Calculated properties

* O2 molecule at an interstitial site in amorphous InGaZnO with an In:Ga:Zn ratio of 2:1:1: hybrid DFT (HSE06) (remark: a learned potential made the glass; not checked against measurements, and a related check on crystals missed) (0/-1) transition level SD over void-adjacent sites 0.30 eV